[r2SCAN+SOC] RuTaLiSi (F-43m), (1 1 0) facet, 10.6 Å film: WF = 3.6 eV
[HSE] Y2CaAs2 (P4/mbm), (1 0 0) facet, 11.6 Å film: WF = 3.5 eV
[GGA-PBEsol] CaGe3, (101) slab, about 13 Å thick, with Si for the outermost Ge: WF = 4.2 eV
[HSE03] Co5Mn (P4/mmm), (1 1 0) facet, 3.4 Å film (remark: doubtful): WF = 4.0 eV
[vdW-DF-cx] NbTi (P4/mmm), (1 1 0) facet, 12.1 Å film: WF = 4.8 eV
[HSE] ZnPt2Sc (P4/mmm), (1 1 0) facet, 4.7 Å film: WF = 4.1 eV
[r2SCAN+rVV10] ZrTiC2 (R-3m), (11-20) surface, 6.4 Å film: WF = 3.4 eV
[GGA-PBEsol] RuMo5Nb6 (Immm), (0 0 1) facet, 6.8 Å film: WF = 4.7 eV
[r²SCAN] Ta5Ti2 (I4/mmm), (1 0 0) facet, 8.2 Å film: WF = 3.6 eV
[GGA-PBEsol] Ta3Li2N5 (C2/m), (1 1 0) facet, 7.7 Å film: WF = 3.1 eV
[r²SCAN] SnPd8Pt2 (C2/m), (0 0 1) facet, 5.9 Å film: WF = 5.0 eV
[GGA-PBEsol] BiPd4Pt, (010) slab, about 8 Å thick (on the ordered crystal's own axes), with Ni for the outermost Pd: WF = 4.6 eV
[r²SCAN] Cu2Pt3 (R-3m), (10-11) facet, 9.4 Å film: WF = 5.2 eV
[r2SCAN+rVV10] InLa3Mg2 (P4/mmm), (1 1 0) facet, 8.3 Å film: WF = 3.4 eV
[r2SCAN+rVV10] Ga2Mn2Sc2C (C2/m), (1 0 0) facet, 8.7 Å film: WF = 4.1 eV
[vdW-DF] La2Sc, (110) film, about 10 Å thick: WF = 2.1 eV
[HSE] In2CuAg2Au3 (Cm), (0 1 0) facet, 6.0 Å film: WF = 4.4 eV
[r²SCAN] Pt2Nb3Ti4 (P-3m1), (10-10) facet, 7.7 Å film: WF = 3.9 eV
[WC] Ag8Sb (I4/mmm), (1 1 0) facet, 12.3 Å film: WF = 4.1 eV
[HSE] FeCuSb, (11-20) slab, about 8 Å thick (remark: doubtful): WF = 4.5 eV
[GGA-PBEsol] La5Au (P4/mmm), (110) surface, 10.5 Å film: WF = 2.9 eV
[r2SCAN+D3(BJ)] ZrTiSi4 (Pmma), (100) surface, 7.2 Å film: WF = 4.4 eV
[r2SCAN+SOC] Zn3Ta (P63/mmc), (10-10) facet, 11.9 Å film: WF = 4.5 eV
[r²SCAN] L12 Pt3Mg, (1 1 1) facet, 6.8 Å film: WF = 5.0 eV
[optB88-vdW] ZnRh2La2, (001) slab, about 12 Å thick (on the ordered crystal's own axes), with Co for the outermost Rh: WF = 2.8 eV
[r²SCAN] VUC2 (Pnma), (1 0 0) facet, 8.3 Å film (remark: doubtful: the cell isn't fully relaxed): WF = 3.3 eV
[HSE] AgAuScY (P4mm), (1 1 0) facet, 7.3 Å film: WF = 3.3 eV
[GGA-PBEsol] InAl2 (P-3m1), (11-20) surface, 6.0 Å film: WF = 4.2 eV
[optB88-vdW] Hf2TiSe4Te2, neutral Te vacancy (next to 1 Hf and 2 Ti) in a sheet, 27-atom cell (remark: doubtful): WF = 5.1 eV
[r²SCAN] PdCu4Zn5 (P4/mmm), (110) surface, 6.3 Å film (remark: doubtful: the cells may differ in a second way, such as a distortion that only some of them made, so their differences needn't come from the stated change): WF = 4.7 eV
[HSE] Ag5Al2 (I4/mmm), (110) surface, 6.5 Å film: WF = 4.2 eV
[GGA-PBEsol] YPdAs (Pnma), (100) surface, 10.4 Å film: WF = 2.6 eV